First-principles data

We ran r2SCAN meta-GGA on SrTiTeO<sub>5</sub> (Pc, #7) and found that its ρ<sub>calc</sub> is 5.32 g/cm^3, its energy relative to competing phases is 54 meV atom⁻¹ and its cohesive energy E<sub>c</sub> is 5.39 eV/atom. When VOSe (P2/m, #10) is calculated with r2SCAN+rVV10, the ρ<sub>calc</sub> is 5.13 g/cm^3, the energy relative to competing phases is 88 meV atom⁻¹, the cohesive energy E<sub>c</sub> is 5.20 eV/atom and the total density of states (TDOS) at E<sub>F</sub> is 0.23 per eV per atom. We ran r2SCAN meta-GGA on TiGe<sub>3</sub> (P2<sub>1</sub>/m, #11) and found that its ρ<sub>calc</sub> is 5.76 g/cm^3, its energy relative to competing phases is 92 meV atom⁻¹, its cohesive energy E<sub>c</sub> is 4.32 eV/atom and its total density of states (TDOS) at E<sub>F</sub> is 0.26 per eV per atom. When BiNbSb2Te6 (P1) (no spin) is calculated with r2SCAN+rVV10, the ρ<sub>calc</sub> is 6.87 g/cm^3, the cohesive energy E<sub>c</sub> is 3.24 eV/atom and the total density of states (TDOS) at E<sub>F</sub> is 0.258 per eV per atom. We ran r2SCAN meta-GGA on BaPd<sub>3</sub>Si<sub>5</sub> (P2<sub>1</sub>3, #198) and found that its ρ<sub>calc</sub> is 6.24 g/cm^3, its energy relative to competing phases is 158 meV atom⁻¹, its cohesive energy E<sub>c</sub> is 4.57 eV/atom and its total density of states (TDOS) at E<sub>F</sub> is 0.28 per eV per atom. We ran r2SCAN meta-GGA on Co<sub>4</sub>NiIr<sub>5</sub> (P2/m, #10) and found that its ρ<sub>calc</sub> is 16.32 g/cm^3, its cohesive energy E<sub>c</sub> is 5.88 eV/atom and its total density of states (TDOS) at E<sub>F</sub> is 0.795 per eV per atom. We ran r2SCAN meta-GGA on NaWO<sub>3</sub> (Pm-3m, #221) and found that its ρ<sub>calc</sub> is 7.27 g/cm^3, its energy relative to competing phases is 4 meV atom⁻¹, its cohesive energy E<sub>c</sub> is 5.80 eV/atom and its total density of states (TDOS) at E<sub>F</sub> is 0.19 per eV per atom. When FePdSbO<sub>5</sub> (P-1, #2) is calculated with r2SCAN+U+rVV10, the ρ<sub>calc</sub> is 6.31 g/cm^3 and the energy relative to competing phases is 115 meV atom⁻¹. When Ba<sub>3</sub>Sb<sub>2</sub>P<sub>4</sub> (P2<sub>1</sub>/c, #14) is calculated with r2SCAN meta-GGA, the ρ<sub>calc</sub> is 4.66 g/cm^3, the energy relative to competing phases is 72 meV atom⁻¹ and the cohesive energy E<sub>c</sub> is 3.65 eV/atom. We ran r2SCAN meta-GGA on InTaO<sub>2</sub> (Pmm2, #25) and found that its ρ<sub>calc</sub> is 7.95 g/cm^3, its energy relative to competing phases is 64 meV atom⁻¹, its cohesive energy E<sub>c</sub> is 6.11 eV/atom and its total density of states (TDOS) at E<sub>F</sub> is 0.16 per eV per atom. We ran revTPSS on MoMn<sub>2</sub>B<sub>4</sub> (Immm, #71) and found that its ρ<sub>calc</sub> is 7.08 g/cm^3 and its total density of states (TDOS) at E<sub>F</sub> is 0.28 per eV per atom. We ran r2SCAN meta-GGA on Mg<sub>2</sub>Ga<sub>2</sub>O<sub>5</sub> (P-1, #2) and found that its ρ<sub>calc</sub> is 4.98 g/cm^3, its energy relative to competing phases is 39 meV atom⁻¹ and its cohesive energy E<sub>c</sub> is 5.07 eV/atom. We ran r2SCAN meta-GGA on LaHfCoSi (P2<sub>1</sub>/m, #11) and found that its ρ<sub>calc</sub> is 8.14 g/cm^3, its energy relative to competing phases is 102 meV atom⁻¹, its cohesive energy E<sub>c</sub> is 5.46 eV/atom and its total density of states (TDOS) at E<sub>F</sub> is 0.50 per eV per atom. We ran r2SCAN+U on MgVO2 (C2/m) and found that its ρ<sub>calc</sub> is 4.59 g/cm^3 and its energy relative to competing phases is 8 meV atom⁻¹. When TiMn<sub>3</sub>RuP<sub>4</sub> (Cmcm, #63) is calculated with r2SCAN+rVV10, the ρ<sub>calc</sub> is 5.83 g/cm^3, the cohesive energy E<sub>c</sub> is 4.62 eV/atom and the total density of states (TDOS) at E<sub>F</sub> is 0.588 per eV per atom. When HfTi<sub>5</sub>C<sub>6</sub> (C2/m, #12) is calculated with r2SCAN meta-GGA, the ρ<sub>calc</sub> is 6.42 g/cm^3, the energy relative to competing phases is 30 meV atom⁻¹, the cohesive energy E<sub>c</sub> is 7.26 eV/atom and the total density of states (TDOS) at E<sub>F</sub> is 0.13 per eV per atom. We ran r2SCAN+rVV10 on MgSbTe (P4/mmm, #123) and found that its ρ<sub>calc</sub> is 4.94 g/cm^3, its energy relative to competing phases is 250 meV atom⁻¹, its cohesive energy E<sub>c</sub> is 2.81 eV/atom and its total density of states (TDOS) at E<sub>F</sub> is 0.11 per eV per atom. When VSnAs<sub>2</sub> (P2<sub>1</sub>/m, #11) is calculated with r2SCAN+rVV10, the ρ<sub>calc</sub> is 6.57 g/cm^3, the energy relative to competing phases is 53 meV atom⁻¹, the cohesive energy E<sub>c</sub> is 3.96 eV/atom and the total density of states (TDOS) at E<sub>F</sub> is 0.38 per eV per atom. When Mo<sub>2</sub>CoAs<sub>3</sub> (P6<sub>3</sub>/mmc, #194) is calculated with r2SCAN+rVV10, the ρ<sub>calc</sub> is 8.69 g/cm^3, the energy relative to competing phases is 21 meV atom⁻¹, the cohesive energy E<sub>c</sub> is 4.64 eV/atom and the total density of states (TDOS) at E<sub>F</sub> is 0.37 per eV per atom. When MnCoIrSi (F-43m) is calculated with r2SCAN meta-GGA, the ρ<sub>calc</sub> is 11.23 g/cm^3, the energy relative to competing phases is -11 meV atom⁻¹, the cohesive energy E<sub>c</sub> is 5.49 eV/atom and the total density of states (TDOS) at E<sub>F</sub> is 0.22 per eV per atom. We ran r2SCAN meta-GGA on Ta<sub>3</sub>N<sub>4</sub> (I4/mmm, #139) and found that its ρ<sub>calc</sub> is 12.74 g/cm^3, its energy relative to competing phases is 83 meV atom⁻¹, its cohesive energy E<sub>c</sub> is 7.37 eV/atom and its total density of states (TDOS) at E<sub>F</sub> is 0.20 per eV per atom. We ran r2SCAN meta-GGA on ZrTa<sub>2</sub>Ge<sub>3</sub> (P-1, #2) (no spin) and found that its ρ<sub>calc</sub> is 10.58 g/cm^3, its cohesive energy E<sub>c</sub> is 6.02 eV/atom and its total density of states (TDOS) at E<sub>F</sub> is 0.261 per eV per atom. We ran r2SCAN+U on Lu<sub>2</sub>NiO<sub>5</sub> (P2<sub>1</sub>2<sub>1</sub>2<sub>1</sub>, #19) and found that its ρ<sub>calc</sub> is 8.44 g/cm^3 and its energy relative to competing phases is 37 meV atom⁻¹. When NbNi<sub>3</sub>Se<sub>5</sub> (Pnma, #62) is calculated with r2SCAN+rVV10, the ρ<sub>calc</sub> is 7.00 g/cm^3, the energy relative to competing phases is 55 meV atom⁻¹, the cohesive energy E<sub>c</sub> is 4.42 eV/atom and the total density of states (TDOS) at E<sub>F</sub> is 0.47 per eV per atom. When La<sub>3</sub>ZrN<sub>4</sub> (I-43m, #217) is calculated with r2SCAN meta-GGA, the ρ<sub>calc</sub> is 7.07 g/cm^3, the energy relative to competing phases is 30 meV atom⁻¹, the cohesive energy E<sub>c</sub> is 6.20 eV/atom and the total density of states (TDOS) at E<sub>F</sub> is 0.24 per eV per atom. We ran r2SCAN meta-GGA on MgBe4C2HF (P63mc) and found that its ρ<sub>calc</sub> is 2.37 g/cm^3, its energy relative to competing phases is 263 meV atom⁻¹ and its cohesive energy E<sub>c</sub> is 4.54 eV/atom. We ran r2SCAN+rVV10 on Cu<sub>3</sub>SiTe (R-3m, #166) and found that its ρ<sub>calc</sub> is 7.00 g/cm^3, its energy relative to competing phases is 142 meV atom⁻¹, its cohesive energy E<sub>c</sub> is 3.90 eV/atom and its total density of states (TDOS) at E<sub>F</sub> is 0.28 per eV per atom. We ran r2SCAN+U on ZnNi<sub>3</sub>O<sub>4</sub> (P6<sub>3</sub>/mmc, #194) and found that its ρ<sub>calc</sub> is 6.75 g/cm^3 and its energy relative to competing phases is 142 meV atom⁻¹. When BiGeTe<sub>3</sub> (R3m, #160) is calculated with r2SCAN+rVV10, the ρ<sub>calc</sub> is 7.16 g/cm^3, the energy relative to competing phases is 93 meV atom⁻¹, the cohesive energy E<sub>c</sub> is 2.92 eV/atom and the total density of states (TDOS) at E<sub>F</sub> is 0.61 per eV per atom. When LuMoGe (Amm2, #38) is calculated with r2SCAN meta-GGA, the ρ<sub>calc</sub> is 10.08 g/cm^3, the energy relative to competing phases is 200 meV atom⁻¹, the cohesive energy E<sub>c</sub> is 5.01 eV/atom and the total density of states (TDOS) at E<sub>F</sub> is 0.40 per eV per atom. We ran r2SCAN+rVV10 on AgScSe<sub>2</sub> (P3m1, #156) (no spin) and found that its ρ<sub>calc</sub> is 5.50 g/cm^3 and its cohesive energy E<sub>c</sub> is 4.44 eV/atom. As measured, AgScSe2 (orthorhombic, AgErSe2 type, P212121) has a density of 5.33 g/cm³ (X-ray density). When YCoGe (Pnma, #62) is calculated with DFT (PBEsol), the ρ<sub>calc</sub> is 7.26 g/cm^3, the energy relative to competing phases is -22 meV atom⁻¹ and the total density of states (TDOS) at E<sub>F</sub> is 0.66 per eV per atom.